## clean Ru(0001), surface Ru atom (bonded to 9 Ru, and to O and C of the adsorbate; level with the adsorbate-free surface's top heavy atom; one of 2 alike) beside the adsorbed product of the step W(CO)5* → W(CO)4* + CO* (earlier: W(CO)6 dissociates at its bond to CO), coverage 0.99 × 10¹⁴ cm⁻²
PBEsol ΔSCF on r2SCAN+rVV10 geometries results
remark: its lab check passed, but had no case like this; the product may have lower forms
Ru 3d5/2 XPS peak position on a Fermi-referenced binding-energy scale calibrated with one measured line: 279.84 eV
Ru 3d5/2 relative binding energy (substrate line set to zero): -0.16 eV

## clean RuAl(110), surface Ru atom (bonded to H, 6 Al and 4 Ru, and to S of the adsorbate; 0.2 Å above the adsorbate-free surface's top heavy atom) beside reacted BuSH (split into C4H9S (on Ru) and H (on Ru)), coverage 1.00 × 10¹⁴ cm⁻²
r2SCAN ΔSCF on r2SCAN+rVV10 geometries results
remark: its lab check passed, but had no case like this; its calibration, in a metal, may not carry over; other products may be lower
Ru 3d5/2 XPS peak position on a Fermi-referenced binding-energy scale calibrated with one measured line: 279.10 eV